We ran rev-vdW-DF2 on AlGaO3 (R3m, #160) (at 2 GPa) and found that its lowest ω_opt(Γ) (< 0 if imaginary) is 128.7 cm-1 and its c-axis component of the lattice thermal conductivity tensor at 300 K is 6.670 W m-1 K-1.